At the DFT (r2SCAN) level, neutral interstitial S (S(i)) in ZrSiS (P4/nmm, tetragonal) (24-atom supercell, elemental reference states) shows an energy of formation of 4.93 eV.
At the DFT-PBE level, a Pb dopant on an Al site (Pb(Al)) (site 2 of 2) in indium aluminum nitride In2AlN3 (P3m1, trigonal) (substituted fraction x = 1/6) (remark: doubtful: it includes the strain energy of another functional's geometry) shows a ΔE_sub of 3.78 eV.